DFT results

DD-PBE0 on HSE06 geometries predicts that the Zn-vacancy pair (Zn_Al–V_O) in alpha-alumina (#167) (spin-1/2 center with charge 0 and roughly C1 symmetry) has a net spin on all the Al atoms of 0.40 electrons, a net spin on all the O atoms of 0.33 electrons and a net spin on all the Zn atoms of 0.27 electrons.

HISS predicts that P on the S site (P_S) in zinc-blende ZnS (total magnetic moment 1 μB for q = +2 and 0 μB for q = +1) (remark: one charge is never the lowest (negative U); this method missed its lab check) has a transition level above valence band (+2/+1) of 0.30 eV and a transition level below conduction band (+2/+1) of 3.62 eV.

LC-ωPBE-D3(BJ)/SMD//B3LYP-D4 gives H3O⁺-assisted cleavage of the Si–O bond by H3PO4 in water for the Si(OH)2F-OSiH3 cluster model of SiO2 (3 additional explicit water molecules, 1 M preassociated etchant, alternative associative pathway, not the lowest path found) (remark: this method missed its lab check) a Gibbs energy barrier at 25 °C (largest rise from the reactants or any minimum reached first) of 72.6 kJ/mol.

optB88-vdW on rev-vdW-DF2 geometries predicts that an ordered monolayer of the carboxylic acid C8H8O2 (R-COOH → RCOO* + ½ H2, R = benzyl) on clean W(110) (Γ = 4.72 molecules nm⁻², 2/cell) (remark: not checked against measurements; noisy by about 0.05 eV) has a work function of the uncoated surface of 5.06 eV.